1. ordered Mg0.5Zn0.5Ag (I-4m2): r²SCAN closest Ag–Zn contact distance 2.79 Å, closest Mg–Ag contact distance 2.79 Å
2. Ca2CePaP4 (P2/m): r²SCAN closest Pa–P contact distance 2.76 Å, closest Ce–P contact distance 2.90 Å, closest Ca–P contact distance 2.92 Å
3. MgCu4Ag (F-43m): r²SCAN Cu–Cu nearest-neighbor distance 2.44 Å, closest Cu–Ag contact distance 2.86 Å, closest Mg–Cu contact distance 2.86 Å
4. TiFeIrAl (F-43m): r²SCAN closest Fe–Al contact distance 2.57 Å, closest Ti–Fe contact distance 2.57 Å, closest Ti–Ir contact distance 2.57 Å
5. LaRhBi2 (I4/mmm): r2SCAN+rVV10 closest Rh–Bi contact distance 2.74 Å, Bi–Bi nearest-neighbor distance 3.27 Å, closest La–Rh contact distance 3.31 Å
6. LaPd4Ga6 (P-6m2): r²SCAN closest Pd–Ga contact distance 2.55 Å, closest La–Ga contact distance 3.27 Å
7. Ti3O (Cmmm): r²SCAN closest Ti–O contact distance 2.04 Å
8. Ca3NiP2 (Pnma): r²SCAN closest Ni–P contact distance 2.36 Å, closest Ca–Ni contact distance 2.81 Å, closest Ca–P contact distance 2.87 Å